Calculated properties

Ta2WGe2 (space group P4/mbm), (001) biaxial strain, ε = -1.5%; PET-OMAD-S (machine-learned potential); ΔE vs. the undeformed cell 6.429 meV atom⁻¹; average in-plane stress (tensile positive) -4.247 GPa
FrHgCu2S2 (space group C2/m), keeping the FrAuCu2S2 lattice; PBEsol; average nearest-neighbor distance 2.421 Å; average Hg-site bond length (2 nearest neighbors) 2.721 Å